Computed values

Cu2MgSiSeSTe2 (space group #8) by MACE-MPA-0 (machine-learned potential) => B_0 51 GPa
GaAl3As2Bi2 (space group #8) by PET-OMAD-S (machine-learned potential) => B_0 52 GPa
Ir2In2B (space group #71) by HSE12 => B_0 172 GPa
SrPtZn2 (space group #160) by PET-OMat-S (machine-learned potential) => B_0 52 GPa
MoTaS2Se2 (space group #187) by rVV10 => B_0 52 GPa
Nb2WO8 (space group #8) by MACE-MPA-0 (machine-learned potential) => B_0 155 GPa
Ag2AlIn (space group #160) by PBEsol => B_0 79 GPa
Fe6MnPdB4 (space group #38) by PBEsol => B_0 229 GPa
ScPt6Cu (space group #123) by PET-OMat-S (machine-learned potential) => B_0 203 GPa
LaZnSi (space group #119) by PBEsol => B_0 83 GPa
Nb2Ni (space group P63/mmc) by MACE-MPA-0 (machine-learned potential) => B_0 172 GPa
CaIn2S3O (space group #8) by PBEsol => B_0 58 GPa
TaTiN2 (space group #26) by PBEsol => B_0 211 GPa
Sr3CaH8 (space group #139) by HSE12s => B_0 39 GPa
MgHfIrAl (space group #216) by PET-MAD-S 1.6 (machine-learned potential) => B_0 140 GPa
Na2CdGeSe2S2 (space group C2) by PBEsol => B_0 29 GPa